At the DFT-PBE level, CoNi2P3 (Cmc21, No. 36) shows a cell length a of 10.16 Å, a cell length b of 5.861 Å and a c-axis length of 4.914 Å.
At the DFT-PBEsol level, HgZrCO (P3m1) (remark: without LO-TO splitting) shows a top zone-centre optical mode of 620 cm⁻¹.